Simulation summary

ScInO3 [R-3], neutral In vacancy, 40-atom cell, from the pure elements; SevenNet-l3i5 (machine-learned potential); defect formation energy 7.06 eV
trigonal Ni₂CuInSb [P3m1], neutral In on the Sb site (In_Sb), pure-element reservoirs, 30-atom supercell; PET-OMAD-S (machine-learned potential); defect formation energy 0.17 eV
trigonal Pt₂S₃Te [P3m1], neutral Pt self-interstitial (Ptᵢ), pure-element reservoirs, 24-atom supercell; vdW-DF-C09 (remark: doubtful: it includes the strain energy of another functional's geometry); defect formation energy 2.50 eV
monoclinic Ga₃AlO₆ [Cm], neutral Ga on the Al site (Ga_Al), pure-element reservoirs, 40-atom supercell; PET-OMat-S (machine-learned potential); defect formation energy 2.94 eV
rhombohedral YAl₃O₆ [R3], neutral O-site vacancy (V_O) (4-fold site), pure-element reservoirs, 40-atom supercell; DFT (LDA); defect formation energy 7.07 eV
trigonal NbWSSe₃ [P3m1], neutral Se-site vacancy (V_Se) (site 2 of 3), pure-element reservoirs, 24-atom supercell; optB88-vdW (remark: doubtful: it includes the strain energy of another functional's geometry); defect formation energy 3.21 eV
C15 TiCo₂, neutral Ti-site vacancy (V_Ti), 24-atom supercell, Co-rich conditions; DFT-PBEsol; defect formation energy 2.08 eV
Sn3ZnO4 [P-1], neutral Sn vacancy (site 2 of 3), 32-atom cell, from the pure elements; PBE+D3(BJ); defect formation energy 2.45 eV